Calculated properties

formula & space group & method & remark & net moment [μB/atom] \\
\hline
tetragonal Li$_{2}$CoBe$_{2}$ intermetallic & #139 & r²SCAN & - & 0.0 \\
NbCl & P63/m & r²SCAN+rVV10 & - & 0.0 \\
orthorhombic Gd$_{3}$NiGe$_{2}$ (gadolinium nickel germanide) & #62 & r²SCAN & the magnetic order is undecided & 3.7 \\
hexagonal RbCo$_{5}$In$_{6}$ intermetallic & #191 & r²SCAN & - & 0.7 \\
trigonal CrAlSi (chromium aluminum silicide) & #153 & r²SCAN & - & 0.3 \\
orthorhombic Ni$_{2}$GaO$_{4}$ (nickel gallium oxide) & #74 & r²SCAN+U & - & 0.1 \\
tetragonal ordered Ga$_{0.5}$Al$_{0.5}$F$_{2}$ & #127 & r²SCAN+rVV10 & - & 0.0 \\
BaAg2SnS4 & I222 & HSE06 & - & 0.0 \\